DFT results

Within r2SCAN+DMFT at 600 K with a fixed double counting, paramagnetic, MoMnFe (space group P4122, tetragonal) (double counting: fixed, kelvin: 600) is found to have a calculated paramagnetic-phase band gap from dynamical mean-field theory of 0.0 eV. Ni6PdPt (space group Fm-3m, cubic) (double counting: fixed, bands: pbesol, kelvin: 600) was studied in PBEsol+DMFT at 600 K with a fixed double counting, paramagnetic, where its calculated paramagnetic-phase band gap from dynamical mean-field theory equals 0.0 eV, its DMFT mass enhancement 1/Z equals 2.00, its DMFT Sommerfeld coefficient C_el/T per formula unit equals 117.3 mJ/(mol K²), its largest long-lived local moment of the paramagnet along a single axis from dynamical mean-field theory equals 0.30 μB and its largest DMFT instantaneous local moment m_inst along the spin quantisation axis equals 1.05 μB. Within r2SCAN+DMFT at 600 K with a fixed double counting, paramagnetic, NbVSe8 (space group P422, tetragonal) (double counting: fixed, bands: r2scan, kelvin: 600) is found to have a calculated paramagnetic-phase band gap from dynamical mean-field theory of 0.0 eV, a largest long-lived local moment of the paramagnet along a single axis from dynamical mean-field theory of 0.54 μB and a largest DMFT instantaneous local moment m_inst along the spin quantisation axis of 1.85 μB. PdVSe4 (space group P63/mmc, hexagonal) (double counting: fixed, bands: r2scan, kelvin: 600) was studied in r2SCAN+DMFT at 600 K with a fixed double counting, paramagnetic, where its calculated paramagnetic-phase band gap from dynamical mean-field theory equals 0.0 eV, its largest long-lived local moment of the paramagnet along a single axis from dynamical mean-field theory equals 0.80 μB and its largest DMFT instantaneous local moment m_inst along the spin quantisation axis equals 1.94 μB. Within r2SCAN+DMFT at 600 K with a fixed double counting, paramagnetic, Nb4Mn8AlSn3 (space group Pm-3m) (double counting: fixed, bands: r2scan, kelvin: 600) is found to have a calculated paramagnetic-phase band gap from dynamical mean-field theory of 0.0 eV, a largest long-lived local moment of the paramagnet along a single axis from dynamical mean-field theory of 1.01 μB and a largest DMFT instantaneous local moment m_inst along the spin quantisation axis of 2.20 μB. Mo2MnRu3Al2 (space group Pn-3m, cubic) (double counting: fixed, bands: pbesol, kelvin: 600) was studied in PBEsol+DMFT at 600 K with a fixed double counting, paramagnetic, where its calculated paramagnetic-phase band gap from dynamical mean-field theory equals 0.0 eV, its DMFT mass enhancement 1/Z equals 1.23, its DMFT Sommerfeld coefficient C_el/T per formula unit equals 8.6 mJ/(mol K²), its largest long-lived local moment of the paramagnet along a single axis from dynamical mean-field theory equals 0.42 μB and its largest DMFT instantaneous local moment m_inst along the spin quantisation axis equals 2.03 μB. Mn2CuHg (space group Fm-3m, cubic) (double counting: fixed, bands: r2scan, kelvin: 600) was studied in r2SCAN+DMFT at 600 K with a fixed double counting, paramagnetic, where its calculated paramagnetic-phase band gap from dynamical mean-field theory equals 0.0 eV, its largest long-lived local moment of the paramagnet along a single axis from dynamical mean-field theory equals 3.60 μB and its largest DMFT instantaneous local moment m_inst along the spin quantisation axis equals 3.71 μB. Within r2SCAN+DMFT at 600 K, paramagnetic, KBaNbMoO6 (space group I4122, tetragonal) (double counting: following, bands: r2scan, kelvin: 600) is found to have a calculated paramagnetic-phase band gap from dynamical mean-field theory of 0.0 eV. Ti8Co2ZnC8 (space group I4/mmm, tetragonal) (double counting: fixed, bands: r2scan, kelvin: 600) was studied in r2SCAN+DMFT at 600 K with a fixed double counting, paramagnetic, where its calculated paramagnetic-phase band gap from dynamical mean-field theory equals 0.0 eV, its DMFT mass enhancement 1/Z equals 1.49, its DMFT Sommerfeld coefficient C_el/T per formula unit equals 20.9 mJ/(mol K²), its largest long-lived local moment of the paramagnet along a single axis from dynamical mean-field theory equals 0.43 μB and its largest DMFT instantaneous local moment m_inst along the spin quantisation axis equals 1.49 μB. Within PBEsol+DMFT at 600 K with a fixed double counting, paramagnetic, Pd5Se (space group C2/m) is found to have a calculated paramagnetic-phase band gap from dynamical mean-field theory of 0.0 eV, a DMFT mass enhancement 1/Z of 1.11, a DMFT Sommerfeld coefficient C_el/T per formula unit of 12.3 mJ/(mol K²), a largest DMFT instantaneous local moment m_inst along the spin quantisation axis of 0.71 μB and a largest long-lived local moment of the paramagnet along a single axis from dynamical mean-field theory of 0.06 μB. Within PBEsol+DMFT at 600 K with a fixed double counting, paramagnetic, L10 NiCu (space group P4/mmm, tetragonal) (double counting: fixed, kelvin: 600) is found to have a calculated paramagnetic-phase band gap from dynamical mean-field theory of 0.0 eV, a DMFT mass enhancement 1/Z of 1.80, a DMFT Sommerfeld coefficient C_el/T per formula unit of 8.0 mJ/(mol K²), a largest long-lived local moment of the paramagnet along a single axis from dynamical mean-field theory of 0.20 μB and a largest DMFT instantaneous local moment m_inst along the spin quantisation axis of 0.99 μB. Within r2SCAN+DMFT at 600 K with U = 7.9 eV and a fixed double counting, paramagnetic, Co8NiGe (space group Cmmm, orthorhombic) (u: 7.9, double counting: fixed, bands: r2scan, kelvin: 600) is found to have a calculated paramagnetic-phase band gap from dynamical mean-field theory of 0.0 eV, a largest long-lived local moment of the paramagnet along a single axis from dynamical mean-field theory of 0.58 μB and a largest DMFT instantaneous local moment m_inst along the spin quantisation axis of 1.56 μB.